Within HSE06, IrLaBa2O6 (C2/m, no. 12) is found to have a calculated minimum direct band gap of 1.32 eV, a ρ of 7.46 g/cc and a decomposition energy (negative if stable) of -27 meV/atom.
CaCO3 (P-1) was studied in HSE06, where its calculated E_g equals 6.8 eV.